DFT results

gas-phase dissociative electron attachment e⁻ + SeCl(NMe2) → SeCl⁻ + NMe2 | B2GP-PLYP-D3(BJ)//ωB97X-D3(BJ) (remark: not checked against measurements) | 0 K thermochemical threshold energy -0.01 eV
gas-phase ion-pair formation e⁻ + HfCp(NH2)3 → HfCp(NH2)2⁺ + NH2⁻ + e⁻ | PBE0-D3(BJ)//ωB97X-D3(BJ) (remark: not checked against measurements) | 0 K thermochemical threshold energy 9.20 eV
dissociative electron ionisation of an isolated TiBr3 molecule giving neutral TiBr2, Br⁺ and 2 outgoing electrons | PBE0-D3(BJ)//ωB97X-D3(BJ) (remark: not checked against measurements) | 0 K thermochemical threshold energy 15.51 eV
gas-phase dissociative ionization e⁻ + GeMe3(NCO) → GeMe3 + NCO⁺ + 2 e⁻ | ωB97M-V//ωB97X-D3(BJ) (remark: not checked against measurements) | 0 K thermochemical threshold energy 16.19 eV
gas-phase dissociative electron attachment e⁻ + Ta(NtBu)F2 → TaF2 + NtBu⁻ | B2GP-PLYP-D3(BJ)//ωB97X-D3(BJ) (remark: not checked against measurements; a ground state's spin is unsure) | 0 K thermochemical threshold energy 6.01 eV
dissociative attachment process e + NF2Cl → Cl + NF2⁻ in the gas phase | ωB97M-V//ωB97X-D3(BJ) (remark: not checked against measurements) | 0 K thermochemical threshold energy 0.41 eV
the gas-phase dissociative ionization e⁻ + WH2Cl3 → WHCl3⁺ + H + 2 e⁻ | ωB97M-V//ωB97X-D3(BJ) (remark: not checked against measurements; a structure keeps a stray imaginary mode) | 0 K thermochemical threshold energy 10.45 eV
the gas-phase ion-pair formation e⁻ + Si(OMe)2(OtBu) → Si(OMe)2⁺ + OtBu⁻ + e⁻ | ωB97M-V//ωB97X-D3(BJ) (remark: not checked against measurements) | 0 K thermochemical threshold energy 9.53 eV
dissociative electron ionisation of an isolated IrOBr molecule giving neutral IrBr, O⁺ and 2 outgoing electrons | CCSD(T)//ωB97X-D3(BJ) (remark: not checked against measurements; a large triples correction; spin-contaminated) | 0 K thermochemical threshold energy 18.85 eV
electron-induced dipolar dissociation (DD) of an isolated AsCl molecule into As⁺ and Cl⁻ | PBE0-D3(BJ)//ωB97X-D3(BJ) (remark: not checked against measurements; an atom's spin-orbit lowering may be too small) | 0 K thermochemical threshold energy 9.53 eV
the gas-phase dissociative ionization e⁻ + GeH3Et → GeH3⁺ + C2H5 + 2 e⁻ | r²SCAN-D4//ωB97X-D3(BJ) (remark: not checked against measurements) | 0 K thermochemical threshold energy 11.03 eV
dissociative attachment process e + GeH3I → I + GeH3⁻ in the gas phase | r²SCAN-D4//ωB97X-D3(BJ) (remark: not checked against measurements) | 0 K thermochemical threshold energy 1.21 eV
reaction SiHFI(g) + e⁻ → SiHI⁺(g) + F⁻(g) + e⁻ | B2GP-PLYP-D3(BJ)//ωB97X-D3(BJ) (remark: not checked against measurements) | 0 K thermochemical threshold energy 10.36 eV
dissociative electron ionisation of an isolated WCl2Br3 molecule giving neutral WClBr3, Cl⁺ and 2 outgoing electrons | ωB97M-V//ωB97X-D3(BJ) (remark: not checked against measurements) | 0 K thermochemical threshold energy 15.55 eV
the gas-phase dissociative ionization e⁻ + GaMe2(hfac) → GaMe(hfac)⁺ + CH3 + 2 e⁻, hfac: hexafluoroacetylacetonato | PBE0-D3(BJ)//ωB97X-D3(BJ) (remark: not checked against measurements) | 0 K thermochemical threshold energy 9.60 eV
dissociative attachment process e + MoF4Cl → Cl + MoF4⁻ in the gas phase | PBE0-D3(BJ)//ωB97X-D3(BJ) (remark: not checked against measurements) | 0 K thermochemical threshold energy 0.33 eV
the gas-phase dissociative electron attachment e⁻ + Sn(hmds) → Sn + hmds⁻, hmds: bis(trimethylsilyl)amido | PBE0-D3(BJ)//ωB97X-D3(BJ) (remark: not checked against measurements; an atom's spin-orbit lowering may be too small) | 0 K thermochemical threshold energy 0.74 eV
gas-phase dissociative electron attachment e⁻ + Mo(dmae)2 → Mo(dmae)⁻ (rearranged) + dmae, dmae: 2-dimethylaminoethoxo | B2GP-PLYP-D3(BJ)//ωB97X-D3(BJ) (remark: not checked against measurements; a ground state's spin is unsure) | 0 K thermochemical threshold energy 5.09 eV
GeF(NH2)⁺ + NH2⁻ channel in the electron-impact ion-pair dissociation of gas-phase GeF(NH2)2 | PBE0-D3(BJ)//ωB97X-D3(BJ) (remark: not checked against measurements) | 0 K thermochemical threshold energy 10.44 eV
dissociative (e,2e) reaction of gas-phase FeS yielding Fe⁺ and atomic S | CCSD(T)//ωB97X-D3(BJ) (remark: not checked against measurements; a large triples correction; a ground state's spin is unsure) | 0 K thermochemical threshold energy 10.93 eV
gas-phase reaction e + HfF2(OH) → OH⁺ + HfF2 + 2e | ωB97M-V//ωB97X-D3(BJ) (remark: not checked against measurements; the spin-orbit correction may lower a closed shell slightly too much) | 0 K thermochemical threshold energy 18.40 eV
gas-phase ion-pair formation e⁻ + PH(NHMe)2 → P(NHMe)2⁺ + H⁻ + e⁻ | B2GP-PLYP-D3(BJ)//ωB97X-D3(BJ) (remark: not checked against measurements) | 0 K thermochemical threshold energy 8.18 eV
dissociative attachment process e + S(O)H → O + SH⁻ in the gas phase | ωB97M-V//ωB97X-D3(BJ) (remark: not checked against measurements) | 0 K thermochemical threshold energy 1.97 eV
gas-phase dissociative electron attachment e⁻ + nOctSH → CH3CH2CH2CH2CH2CH2CH2⁻ + CH2SH, parent molecule: 1-octanethiol | ωB97M-V//ωB97X-D3(BJ) (remark: not checked against measurements) | 0 K thermochemical threshold energy 3.48 eV